First-principles data

Sr2TbAlSe5 (Cmc21), Se vacancy (V_Se), position 4a, x/a = 0, y/b = 0.5, z/c = 0.91 / DFT-HSE06 (remark: further charges may be stable; 4f levels left out) / transition level above valence band (+2/0): 1.37 eV / transition level below conduction band (+2/0): 1.09 eV
ordered Ge0.3125Si0.6875 (P1), Ge-site Ga (Ga_Ge), position 1a, x/a = 0.49, y/b = 0.43, z/c = 0.69 / DD-RSH-CAM / transition level above valence band (0/-1): 0.03 eV / transition level below conduction band (0/-1): 0.97 eV